DFT results

Crystal  System  Theory  Remark  Result
acidic Si–Ge hydrolysis (cluster: Si(GeH3)(OH)2-GeH3, model for: SiGe, etchant: aq. H3O⁺)  3 further explicit waters, etchant at 1 mol/L, direct path with no adduct  r²SCAN-D4/SMD//B3LYP-D4  this method missed its lab check; probably too high, as the hydronium must stay beside the bond; ωB97M-V's barriers for Ge and SiGe are far above those from measured etch rates  Gibbs free energy barrier at 25 °C (largest rise from the reactants or any preceding minimum) 117.2 kJ mol⁻¹; base-10 logarithm of the per-bond Eyring rate in s⁻¹ at 25 °C and an etchant concentration of 1 mol L⁻¹ -7.7
silicon nitride Si-N scission by OH⁻ with N(CH3)4⁺ (aqueous, cluster model Si(OH)3-NH2)  3 further explicit waters, etchant at 1 mol/L, its parts already together, associative path  PBE0-D3(BJ)/SMD//B3LYP-D4  this method missed its lab check; ωB97M-V's Si-N barriers are far below those from measured etch rates  Gibbs free energy barrier at 25 °C (largest rise from the reactants or any preceding minimum) 54.2 kJ mol⁻¹; log10 of the Eyring rate constant per bond (s⁻¹) at 25 °C and 1 M preassociated etchant 3.3